Computed values

| Compound | Symmetry | Theory | Remark | Result |
|---|---|---|---|---|
| La₃FeSiS₇ | P6₃, no. 173 | r2SCAN | - | average on-site plus induced spin moment μs per Fe 2.94 μB |
| K₂LiEuI₆ | Fm-3m, no. 225 | r2SCAN+U | - | average on-site plus induced spin moment μs per Eu 6.09 μB |
| Dy₃NiAlS₇ | P6₃, no. 173 | r2SCAN | - | average on-site plus induced spin moment μs per Ni 1.91 μB |
| CoSi | Pnma | r2SCAN | With all its spins parallel, the crystal lies 31 meV per spin above this order in r2SCAN, which is far less than in the model. So its spins don't follow the model, and none of these values can be relied on | average on-site plus induced spin moment μs per Co 0.50 μB |
| AgCrTe₂ | R3m, no. 160 | r2SCAN+rVV10 | - | average on-site plus induced spin moment μs per Cr 3 μB |
| VMnAl | P4/nmm, no. 129 | r2SCAN | With all its spins parallel, the crystal lies 29 meV per spin above this order in r2SCAN, which is far less than in the model. So its spins don't follow the model, and none of these values can be relied on | average on-site plus induced spin moment μs per V 1.79 μB; average on-site plus induced spin moment μs per Mn 2.72 μB |
| Sc₄HfAu₅ | P4/mmm, no. 123 | r2SCAN | - | average on-site plus induced spin moment μs per Hf 0.70 μB |
| FeCrF6 | R-3 | r2SCAN+U | - | average on-site plus induced spin moment μs per Fe 5 μB; average on-site plus induced spin moment μs per Cr 3 μB |
| Bi₂MnSnO₆ | R3, no. 146 | r2SCAN+U | - | average on-site plus induced spin moment μs per Mn 5 μB |
| RbGdSe4 | P4/nbm | r2SCAN+rVV10 | - | average on-site plus induced spin moment μs per Gd 7 μB |
| CoPt₃O₈ | R-3m, no. 166 | r2SCAN+rVV10 | - | average on-site plus induced spin moment μs per Co 1 μB |
| Ba₂Co(AsO₄)₂ | P-1, no. 2 | r2SCAN+U | - | average on-site plus induced spin moment μs per Co 3 μB |
| YIn | Cmcm, no. 63 | r2SCAN | - | average on-site plus induced spin moment μs per Y 0.20 μB |
| Na₃Sr₂MoO₆ | C2/m, no. 12 | r2SCAN+U | - | average on-site plus induced spin moment μs per Mo 1 μB |
| Cu₂CoSeO₆ | C2/c, no. 15 | r2SCAN+U | - | average on-site plus induced spin moment μs per Cu 1 μB; average on-site plus induced spin moment μs per Co 3 μB |
| HfMoMn4 | F-43m | r2SCAN | - | average on-site plus induced spin moment μs per Mn 2.65 μB |